- alpha-arsenic(III) selenide, oxygen interstitial (O_i): r²SCAN+rVV10 d_min(O–Se), q = 0 1.81 Å, d_min(O–As), q = -2 1.78 Å